Simulation summary

When Sr2Sc2O5 in C2/m is calculated with r2SCAN+D3(BJ) (remark: doubtful: it includes the strain energy of another functional's geometry), the E_form is -3.47 eV per atom.
We ran DFT (r2SCAN) on Rb2TeBr4I2 in C2/m (fixed K2TeBr4I2 cell) and found that its average nearest-neighbor distance ⟨d_NN⟩ is 2.964 angstrom and its mean distance d_avg of the 5 nearest atoms from the Rb site is 3.623 angstrom.
We ran DFT-PBEsol on Sr2Au in Fm-3m and found that its E_form is -0.47 eV per atom.
We ran TM on TiCr2 in Fd-3m (+2.25% shear strain between [001] and [110]) and found that its near-Fermi-level density of states (DOS, window half-width ≈ 0.2 eV) is 0.526 states/eV per atom, its strain energy per atom is 1.751 meV per atom and its stress in shear is 1.917 GPa.